First-principles data

Task: estimate the DD-PBE0 result for interstitial Cu at the Σ7 (321)[-111] symmetric tilt grain boundary in diamond-cubic Si (q = +1, areal solute density of 1 per 1.66 nm²) (remark: not checked against measurements; no finite-size charge correction).
Answer: E_seg at the most stable segregation site, relative to an interstitial site in bulk Si (negative if bound) -0.47 eV